[DFT-r2SCAN] NaMgZnBeScSe5 in #1: magnetic moment per atom = 0.00 Bohr magnetons per atom
[DFT-r2SCAN] Ga5Al3SiO14 in #146: magnetic moment per atom = 0.00 Bohr magnetons per atom
[r²SCAN+U] K2Ni2Ti2O7 in #162: magnetic moment per atom = 0.00 Bohr magnetons per atom
[DFT-r2SCAN] Nb2CSe2 in #164: magnetic moment per atom = 0.00 Bohr magnetons per atom
[DFT-r2SCAN] LiAlSi2N4 in #61: magnetic moment per atom = 0.00 Bohr magnetons per atom
[DFT-r2SCAN] Ta28O33 in #38: magnetic moment per atom = 0.00 Bohr magnetons per atom
[r²SCAN+rVV10] CaAs2O6 in #162: magnetic moment per atom = 0.00 Bohr magnetons per atom
[DFT-HSE06] MgCdSi2As4 in #82: magnetic moment per atom = 0.00 Bohr magnetons per atom
[r²SCANh] Zn4Be3H4Te5 in #1: magnetic moment per atom = 0.00 Bohr magnetons per atom
[DFT-r2SCAN] Rb2Si3O7 in #166: magnetic moment per atom = 0.00 Bohr magnetons per atom
[DFT-r2SCAN] Co2PtN in #63: magnetic moment per atom = 0.00 Bohr magnetons per atom
[DFT-r2SCAN] Ni12Si in #204: magnetic moment per atom = 0.57 Bohr magnetons per atom
[r²SCAN+rVV10] KNaTh2Mg4P4N2 in P4mm: magnetic moment per atom = 0.00 Bohr magnetons per atom
[r²SCAN+rVV10] Be2InAsTe2 in Cc: magnetic moment per atom = 0.00 Bohr magnetons per atom
[DFT-HSE06] GaN in #184: magnetic moment per atom = 0.00 Bohr magnetons per atom
[DFT-r2SCAN] CsSc8Al2N3Te2 in #123: magnetic moment per atom = 0.00 Bohr magnetons per atom